U2Ir2Sn (space group P4/mbm), (100) slab, 11.4 Å thick; PBEsol+SOC (remark: doubtful); surface energy γ: 1.99 J/m2
BaPtZn (space group P6_3/mmc); GGA-PBEsol; electronic density of states near the Fermi level (within about 0.4 eV): 0.439 states/eV per atom
RbKBa4Bi2O10 (space group C2/m); GGA-PBEsol; transverse wave speed c_T in a polycrystalline solid: 2.120 km/s; θ_D from elastic constants: 267.2 K
Ta3Mo4Cr (space group P4/mmm), (110) surface, 4.5 Å film; HSE (remark: doubtful: it includes the strain energy of another functional's geometry); surface energy γ: 3.04 J/m2
SrPt2InSb (space group P21/m), (010) surface, 4.5 Å film; TM; electronic density of states near the Fermi level (within about 0.2 eV): 0.468 states/eV per atom
Pt2ZnGa2 (space group P4/mbm), (100) slab, 3.5 Å thick; GGA-PBEsol; surface energy γ: 1.57 J/m2
PtAu5Zn2 (space group Pm), near pair; r²SCAN; electronic density of states near the Fermi level (within about 0.4 eV): 0.319 states/eV per atom
CdSb6S8I4 (space group P-1), neutral Sb vacancy (site 2 of 3), 38-atom cell, from the pure elements; GGA-PBEsol (remark: doubtful: this method may have relaxed the cell to another structure than the given one); formation energy: 2.46 eV
Sc3InAl4N8 (space group Cm), neutral Al vacancy (site 2 of 4), 32-atom cell; r2SCAN+rVV10 (remark: doubtful: the moment doesn't fit the electron count, so bands are partly filled on this k-mesh); cell spin magnetic moment: 2.75 Bohr magnetons; largest atomic spin magnetic moment: 0.464 Bohr magnetons
infinite-layer SrCuO2 (space group P4/mmm), Ba substituting for Sr, 1 in 8; HSE; substitutional energy: 0.64 eV
Zr5ZnSn3 (space group P63/mcm), Ga substituting for Zn, 1 in 4; r²SCAN; a-axis length: 8.677 Å; lattice parameter c: 5.894 Å; average distance from the impurity site to the 8 nearest atoms: 2.785 Å; volume change per atom: 0.123 %
Mg2AuGaSe4 (space group I-42m), (100) slab, 11.9 Å thick; LDA; conduction band minimum below the vacuum level: 4.92 eV